Crystal	Symmetry	System	Method	Theoretical widest gap near the Fermi level [eV]	Theoretical gap between filled and empty levels [eV]
monoclinic Cd₃ZnSe₂Te₂	Pm	neutral Vac_Te center (next to 2 Cd and 2 Zn), 32-site supercell	DFT-HSE06	1.934	1.934